Calculated properties

1. Sb2S3 (No. 166), +1.5% biaxial strain in (0001), no Poisson relaxation: r²SCAN+D4 energy relative to the unstrained cell 4.227 meV/atom, mean in-plane stress, positive in tension 1.841 GPa
2. CdInAlO4 (R3m), -2% uniaxial strain along [0001]: PET-OMAD-S (machine-learned potential) energy relative to the unstrained cell 2.912 meV/atom, uniaxial stress, positive in tension -3.790 GPa
3. CoRu (No. 12), +0.75% [010] uniaxial strain: MACE-MPA-0 (machine-learned potential) energy relative to the unstrained cell 0.670 meV/atom, uniaxial stress, positive in tension 2.299 GPa
4. TaVC2 (No. 166), +1.5% [0001] uniaxial strain: PET-OMat-S (machine-learned potential) energy relative to the unstrained cell 2.802 meV/atom, uniaxial stress, positive in tension 5.818 GPa
5. Ge3Si3N8 (No. 5), +0.5% [100] uniaxial strain: DFT-PBE energy relative to the unstrained cell 0.254 meV/atom, uniaxial stress, positive in tension 1.659 GPa
6. RuNiGeSi (P21), -1% uniaxial strain along [010]: PET-OMat-S (machine-learned potential) energy relative to the unstrained cell 0.668 meV/atom, uniaxial stress, positive in tension -1.703 GPa
7. SnCuO2, 2D sheet, -1% uniaxial strain along the shortest lattice vector: DFT-PBEsol energy relative to the unstrained cell 0.763 meV/atom
8. TaW2Mo (P2/m), +1% uniaxial strain along [010]: EAM (force field) energy relative to the unstrained cell 1.656 meV/atom, uniaxial stress, positive in tension 3.269 GPa
9. Sc2GeSiO7 (No. 8), shear strain of +1.5% between the [010] and [001] directions: rigid-ion Morse (force field) energy relative to the unstrained cell 0.811 meV/atom, shear stress 1.428 GPa
10. ZrTe2, sheet, +1.5% biaxial strain in its plane: DFT (LDA) (remark: doubtful) energy relative to the unstrained cell 3.922 meV/atom
11. SnPb4Se5 (No. 139), +2.4% biaxial strain parallel to (001): GFN1-xTB (tight binding) energy relative to the unstrained cell 25.59 meV/atom, mean in-plane stress, positive in tension 6.348 GPa
12. WMoTe4, sheet, +1.6% biaxial strain in its plane: DFT-PBE energy relative to the unstrained cell 5.781 meV/atom, mean in-plane stress, positive in tension 1.560 N/m
13. Sb2SeTe2, 2D sheet, biaxial in-plane strain ε = -3%: PET-OMat-S (machine-learned potential) energy relative to the unstrained cell 11.97 meV/atom, mean in-plane stress, positive in tension -2.029 N/m
14. WZ GaAs, +2.4% biaxial strain parallel to (0001): PET-OMat-S+D3(BJ) (machine-learned potential) energy relative to the unstrained cell 12.69 meV/atom, mean in-plane stress, positive in tension 3.471 GPa
15. β-cristobalite SiO2 (No. 122), +1.5% biaxial strain in (001), no Poisson relaxation: non-SCC DFTB (tight binding) energy relative to the unstrained cell 0.964 meV/atom, mean in-plane stress, positive in tension 0.724 GPa
16. Au3Ag3Sn2 (Pmm2), +1.6% uniaxial strain along [010]: PET-OMAD-S (machine-learned potential) energy relative to the unstrained cell 0.909 meV/atom, uniaxial stress, positive in tension 0.920 GPa
17. W2GeSi3 (No. 38), -3% biaxial strain parallel to (100): PET-OMAD-S (machine-learned potential) energy relative to the unstrained cell 45.28 meV/atom, mean in-plane stress, positive in tension -19.02 GPa
18. GaIn3Se3S (No. 156), -1.5% biaxial strain parallel to (0001): PET-OMat-S+D3(BJ) (machine-learned potential) energy relative to the unstrained cell 3.587 meV/atom, mean in-plane stress, positive in tension -1.417 GPa
19. Ga5AlN4As2 (P3m1), +0.75% shear strain between [0001] and [1-100]: PET-MAD-S 1.6 (machine-learned potential) energy relative to the unstrained cell 0.135 meV/atom, shear stress 0.416 GPa
20. ZrCu (No. 8), +2.4% uniaxial deformation along [100], cell otherwise fixed: MACE-MPA-0 (machine-learned potential) energy relative to the unstrained cell 3.353 meV/atom, uniaxial stress, positive in tension 2.487 GPa
21. Zr3Hf2S10, 2D sheet, biaxial in-plane strain ε = +1.2%: PET-MAD-S 1.6 (machine-learned potential) energy relative to the unstrained cell 3.134 meV/atom, mean in-plane stress, positive in tension 1.040 N/m
22. marcasite-type FeP2 (Pnnm), +1.5% biaxial strain in the (001) plane: MACE-MPA-0 (machine-learned potential) energy relative to the unstrained cell 7.741 meV/atom, mean in-plane stress, positive in tension 6.429 GPa
23. Pt2MoNb (No. 6), -1% biaxial strain parallel to (001): MACE-MPA-0 (machine-learned potential) energy relative to the unstrained cell 3.321 meV/atom, mean in-plane stress, positive in tension -3.374 GPa
24. SiGe7 (No. 8), -1% biaxial strain parallel to (010): Tersoff (force field) energy relative to the unstrained cell 2.539 meV/atom, mean in-plane stress, positive in tension -1.858 GPa